{"formula": "Al-for-Si substitution at the coincidence interface of O-terminated α-quartz SiO₂(0001) on tetragonal MoSi₂(110)", "case": "energetically preferred site, 1.59 nm² of interface per solute atom, 9:7 surface cells matched at 19°, mismatch strain of 4.4% and 4% taken up by SiO₂", "xc": "r2SCAN", "remark": "an idealized interface, with no sites tried inside the SiO2; the partner has distorted", "shortest Al-O distance from the solute [Å]": 1.70, "Al solute charge from Bader analysis [e]": 1.99, "site volume of the Al solute from Voronoi tessellation [Å3]": 15.8}